Simulation summary

## Tl2AuCl4 (#123)
r2SCAN+rVV10 results
Tl 6s orbital occupancy per atom: 2.0
occupied Tl 6s band centre relative to the VBM: -3.75 eV
Tl 6p orbital occupancy per atom: 0.8
Au 5d orbital occupancy per atom: 9.3
occupied Au 5d band centre relative to the VBM: -3.81 eV
Cl 3p orbital occupancy per atom: 5.4

## MnCl2·H2O (#62)
r2SCAN+U+rVV10 results
mean Bader effective charge QB of Mn: 1.49 e
mean Bader effective charge QB of O: -1.26 e
mean Bader effective charge QB of H: 0.63 e
mean Bader effective charge QB of Cl: -0.74 e

## Cs2NaPuCl6 (#87)
r2SCAN+U results
Cs 5p orbital occupancy per atom: 6.0
occupied Cs 5p band centre relative to the VBM: -7.70 eV
Pu 6d orbital occupancy per atom: 1.9
Pu 5f orbital occupancy per atom: 5.2
occupied Pu 5f band centre relative to the VBM: -0.54 eV
Cl 3p orbital occupancy per atom: 5.6

## hcp Tc (#194)
DFT (r2SCAN) results
resistivity × MFP, worst axis: 5.68 ×10⁻¹⁶ Ω m²

## Sr3CuGa2 (Pnma)
DFT (r2SCAN) results
strontium 4d density of states at the Fermi energy per eV per strontium atom: 0.52
copper 3d density of states at the Fermi energy per eV per copper atom: 0.13
gallium 4s density of states at the Fermi energy per eV per gallium atom: 0.016
gallium 4p density of states at the Fermi energy per eV per gallium atom: 1.21

## C6H4AgN5 (P-1)
r2SCAN+rVV10 results
hole mass along an axis tilted 17° from [01−1]: 2.9 m₀
hole eff. mass (a direction): 4.7 m₀
hole mass along an axis tilted 23° from [1−1−1]: 20 m₀

## K2Pa2Te5 (#64)
r2SCAN+rVV10 results
K 3p orbital occupancy per atom: 6.0
occupied K 3p band centre relative to the VBM: -14.69 eV
Pa 6d orbital occupancy per atom: 2.7
Pa 5f orbital occupancy per atom: 1.8
occupied Pa 5f band centre relative to the VBM: -1.15 eV
Te 5s orbital occupancy per atom: 1.7

## CaSe2 (C2/c)
r2SCAN+rVV10 results
mean Bader effective charge QB of Ca: 1.51 e
mean Bader effective charge QB of Se: -0.75 e